Computed values

## indium gallium oxide (amorphous, 1 In per 5 Ga), 12 O atoms (those within 4 Å of the defect) at an O vacancy (charge 0; the missing O was bonded to 1 In and 2 Ga; nearest metals Ga at 1.4 Å, In at 2.0 Å, Ga at 2.7 Å, Ga at 2.9 Å and Ga at 3.3 Å)
DFT (r2SCAN) results
remark: not checked against measurements; a learned potential made the glass
mean initial-state O 1s binding-energy shift (relative to the same atoms without the defect): 0.07 eV

## otherwise H-terminated Si(001)-(2×1), reaction GeH3SiH3(g) → GeH3* + SiH3* (dissociative adsorption) at the two atoms of one dimer (bare Si and bare Si), calculated in a cell of 2.36 square nanometers
r2SCAN+rVV10 results
remark: not checked against measurements
adsorption energy before reaction (negative if bound): -0.54 eV
reaction energy (from the separated reactants to the product): -2.71 eV

## one Zr atom on free-standing pristine monolayer InSe
r2SCAN+rVV10 results
remark: this method missed its lab check; a lower state that displaces an atom of the sheet isn't counted
binding energy (at its deepest site, against the free atom, positive if bound): 3.58 eV
energy relative to bulk Zr (at its deepest site): 2.38 eV

## amorphous SiO2 with 4.1 OH per nm², band of the antisymmetric deformation of CH3 bonded to C (mixed with the scissor of CH2 bonded to C and N; 3 modes per cell) at the reacting site after the step O-H* + (O)2Hf(NEtMe)2* → (O)3Hf(NEtMe)* + HNEtMe (earlier: Hf(NEtMe)4 binds at O-H and loses NEtMe as HNEtMe, then the grafted group loses NEtMe as HNEtMe to another O-H), 1.5 nm² cell
DFT (PBEsol) results
remark: not checked against measurements; one small patch, and a learned potential made the glass; the product may have lower forms
infrared intensity (per cell, field normal to the surface): 5.7 km/mol